Computed values

ionizing collision of an electron with a free POBr3 molecule producing PBr3 + O⁺ + 2e by ωB97M-V//ωB97X-D3(BJ) (remark: not checked against measurements) → 0 K thermochemical limit for the reaction 18.82 eV
OH-terminated amorphous HfO2 (6.7 OH nm⁻²), reaction [C4H4N]* + Hf(NMe2)4 → NMe2* + [C4H4N]Hf(NMe2)3 (Hf(NMe2)4 = tetrakis(dimethylamido)hafnium) at a full inhibitor layer of pyrrole (bound by pyrrole + OH* → C4H4N* + H2O; 3.3 per nm²), less one molecule per cell,, 1.19 nm² supercell, gas pressure 10 Pa by transition-state theory on optB88-vdW//r2SCAN+rVV10 (remark: not checked against measurements; from a constrained structure, not a true saddle; one patch of a glass that a learned potential made; the products lie above the transition state; with estimated vibrations) → lg(r_net / s⁻¹) per site, competing pathways excluded, T = 150 °C -2.7, lg(r_net / s⁻¹) per site, competing pathways excluded, T = 250 °C -3.1, lg(r_net / s⁻¹) per site, competing pathways excluded, T = 350 °C -3.9
Ca-Au-In compound CaAuIn2 in Cmcm, no. 63, r2SCAN-relaxed structure, a < c < b by HSE06 hybrid DFT → ρλ along the a axis at constant λ 17.0 ×10⁻¹⁶ Ω m², resistivity–mean free path product for transport along b, constant-λ approximation 23.3 ×10⁻¹⁶ Ω m², ρ₀λ product along c (constant mean free path approximation) 21.8 ×10⁻¹⁶ Ω m², resistivity × mean free path (constant MFP, based on direction-averaged conductivity) 20.3 ×10⁻¹⁶ Ω m²
cross-layer V_Te–Mo_Te complex in freestanding single-layer 2H-MoTe2 by dielectric-dependent range-separated hybrid r2SCAN (remark: such values missed their lab check) → (+/2+) thermodynamic transition level above the valence band edge -0.19 eV, (+/2+) thermodynamic transition level below the conduction band edge 2.09 eV, Fermi-level position of the +2/+1 charge-state transition, with the vacuum level as zero -5.59 eV, (0/+) thermodynamic transition level above the valence band edge 0.53 eV, (0/+) thermodynamic transition level below the conduction band edge 1.38 eV, Fermi-level position of the +1/0 charge-state transition, with the vacuum level as zero -4.87 eV
amorphous ZrO2, one Kr atom, at one cell's bottleneck, in a ring of 5 Zr and 5 O atoms, centred 1.12 Å from the nearest atom of the undisturbed glass, closest contact Kr to O 2.48 Å by r2SCAN+rVV10 (remark: a learned potential made the glass; bonds of the glass change; one of the path's saddles is unconfirmed, so the barrier may be too low; a lower path may be missing) → jump length across the barrier 5.4 Å, greatest start-to-end displacement of an atom of the glass matrix in the activated hop 1.0 Å, energy barrier for that single jump from its higher-energy side at coarser settings 2.47 eV, saddle-point energy of that single hop relative to its lower-energy endpoint (lower-precision settings) 4.36 eV
homonuclear pair of neutral selenium atoms in isolation, most stable electronic state found, E = 0 for the dissociated atoms by scalar-relativistic CCSD(T) (remark: not checked against measurements) → interaction energy at a separation of 0.7 Å 580.7 eV, interaction energy at a separation of 0.8 Å 337.4 eV, interaction energy at a separation of 0.9 Å 207.6 eV, interaction energy at a separation of 1 Å 132.9 eV, interaction energy at a separation of 1.1 Å 86.42 eV, interaction energy at a separation of 1.2 Å 55.92 eV
polar orthorhombic (Pca21) HfO2 with Ba on 3.12% of the cation sites and compensating vacancies on 1.56% of the O sites, clamped to the polar phase's (111) plane at +1% biaxial strain, in its own lowest orientation, one quasi-random Hf31BaO63 cell by DFT (PBEsol) (remark: not checked against measurements) → total energy relative to the ferroelectric orthorhombic (Pca2_1) film 0.0 meV per formula unit
the reaction C2H5* + O* → C2H4* + OH* on Rh(211) by harmonic transition-state theory on r2SCAN+rVV10//rev-vdW-DF2 (remark: the same calculation in rev-vdW-DF2 missed its lab check on barriers; the slab's lower magnetic state isn't used) → log10(kf/s⁻¹) at 200 °C, per site at unit coverages 1.4, log10(kf/s⁻¹) at 300 °C, per site at unit coverages 3.3, log10(kf/s⁻¹) at 400 °C, per site at unit coverages 4.7, common logarithm of the rate constant of the back reaction in s⁻¹ per site, at 300 °C and unit coverages -1.8
V adatom on free-standing graphene with a divacancy, where the adatom comes to rest by r2SCAN+rVV10 (remark: this method missed its lab check) → d⊥ from the sheet mid-plane 0.75 Å
manganese-doped ZrO2 in the polar Pca2_1 phase, Mn on 6.25% of cation sites with compensating V_O on 3.12% of O sites, fully relaxed, single Zr30Mn2O62 SQS by r2SCAN+rVV10 → mean static relative permittivity at constant strain 24.7, static dielectric tensor component ε11 at fixed strain, with 1 along the long axis a 21.0, strain-clamped static dielectric constant εbb 25.5, polar-axis (c) static dielectric constant, strain-clamped 27.7
C-doped GaAs (F-43m, 6.25% of As sites substituted, 1.4×10²¹ cm⁻³), regularly spaced neutral dopants, constrained to the pristine r2SCAN cell, no SO coupling by r2SCAN meta-GGA (remark: not checked against measurements) → depth of the Fermi level below the VBM 0.319 eV, EC − EF 1.011 eV
amorphous InGaZnO4 with 6.9 OH per nm², surface Ga atom (bonded to 4 O, and to N of the adsorbate; 0.7 Å below the adsorbate-free surface's top heavy atom) beside intact adsorbed HfCp(NMe2)3, coverage 0.86 per nm² by PBEsol ΔSCF on r2SCAN+rVV10 geometries (remark: its lab check passed, but had no case like this; one small patch, and a learned potential made the glass; the surface is metastable, as it has a lower form; its calibration, in a metal, may not carry over) → Ga 2p3/2 XPS peak position on a binding-energy scale zeroed at the adsorbate-free surface's vacuum level and calibrated with one measured line 1121.55 eV
gaseous InCl3(AsH3)⁺, doublet, in loosely held pieces, cation of: (arsine)trichloroindium by ωB97X-D3(BJ) (remark: DFT may falsely share the charge between the ion's pieces) → q_Hirshfeld(In) 0.74 e, lowest Hirshfeld partial charge on any Cl atom -0.15 e, highest q_Hirshfeld among the Cl atoms -0.09 e, Hirshfeld spin population on the In atom 0.01, lowest Hirshfeld spin population on a single Cl atom 0.00, maximum Hirshfeld atomic spin population for Cl 0.23
gas-phase reaction AlH3 → AlH2 + H by a collision-limit estimate on r2SCAN-D4//PBE0-D3(BJ) (remark: not checked against measurements) → log10(k∞,max/s⁻¹) at 200 °C -20.3, log10(k∞,max/s⁻¹) at 300 °C -13.8, log10(k∞,max/s⁻¹) at 400 °C -9.2
aluminum-doped HfO2 in the polar Pca2_1 phase, Al on 6.25% of cation sites with compensating V_O on 1.56% of O sites, (001) film, -1% biaxial strain, Hf30Al2O63 SQS cell, homogeneous polarization switching via the tetragonal phase by r2SCAN+rVV10 (remark: this method missed its lab check; the tetragonal structure is distorted; real films switch at far lower fields) → intrinsic coercive field from the maximum slope of the switching path, forward 17.7 MV/cm, intrinsic coercive field from max. dE/dP along the path, backward switching 9.6 MV/cm
monolayer H-MoTe2 on a polar monolayer of α-In2Se3, 2×2 on √3×√3 cells, rotated by 30°, the polar layer strained to fit, the polar layer's dipole towards H-MoTe2, which lies on its fourfold side by r2SCAN+rVV10 (remark: not checked against measurements) → valence band offset (H-MoTe2's edge minus the polar layer's) 0.332 eV, valence band edge of H-MoTe2 relative to the vacuum below the polar layer -6.448 eV, conduction band offset (H-MoTe2's edge minus the polar layer's) 0.266 eV, conduction band edge of H-MoTe2 relative to the vacuum below the polar layer -5.262 eV
zb-AlN:Mg,Ti with Mg on 25% and Ti on 25% of cation sites, fully relaxed, single Al24Mg12Ti12N48 SQS by r2SCAN+rVV10 → effective coordination number of N 3.8, average length of bonds to N 1.932 Å
Mo substituting for Al at the (101)[010] symmetric tilt grain boundary in θ-CuAl2, 1.08 solute atoms per nm² by r2SCAN meta-GGA (remark: not checked against measurements; a lower structure of the clean boundary exists) → segregation energy at the most favorable site relative to the corresponding bulk CuAl2 site, negative if segregating -0.28 eV
the gas-phase ion-pair formation e⁻ + AlCl3(C2H4) → AlCl3⁻ + C2H4⁺ + e⁻ by CCSD(T)//ωB97X-D3(BJ) (remark: not checked against measurements) → 0 K thermochemical limit for the reaction 9.65 eV
diamond cubic Si in Fd-3m, Nb on Si's site, net spin 0 μB at charge +1 and 1 μB at charge 0 by DD-r2SCAN (remark: other motions may carry the capture; one vibration describes it poorly; such barriers missed their lab check, and real ones can be far lower) → ΔEb for e⁻ capture (Marcus), initial charge state +1 0.20 eV
zinc oxide (ZnO), vacancy on the O sublattice, q = +2, n_def = 1 × 10²⁰ cm⁻³, no scattering by free carriers by PBEsol (partly with r2SCAN force constants) + T-matrix and Boltzmann transport (remark: the same calculation in r2SCAN missed its lab check on dopants that give free carriers; the defect's scattering is probably a little low; a lower structure may have been missed; this charge state may not be the stable one) → phonon thermal conductivity normal to the c-axis at 300 K 25.7 W/mK, phonon thermal conductivity parallel to the c-axis at T = 300 K 28.4 W/mK
w-Al0.67Sc0.33N:Ga with Ga at 50% of cation sites, fully relaxed, one Ga24Sc16Al8N48 SQS, uniform switching through the layered hexagonal (P6_3/mmc) structure by DFT (PBEsol) (remark: not checked against measurements) → energy barrier to polarisation reversal, ΔEb 158.3 meV per formula unit, ΔE(reversed − initial), same dopant site occupancy 0.6 meV per formula unit
SiCl4 adsorbed on bare Ru(0001), coverage 0.99 per nm², intact by vdW-DF2 (remark: the same calculation in r2SCAN+rVV10 missed its lab check; at best metastable, as a reacted form is lower in r2SCAN+rVV10) → adsorption energy (negative if bound) -0.40 eV
gaseous SnF2Cl, name: chlorodifluorotin by binary-encounter-Bethe (BEB) theory on Hartree-Fock orbitals with an ωB97M-V threshold (remark: not checked against measurements) → E(σ_max) for electron-impact ionization 86 eV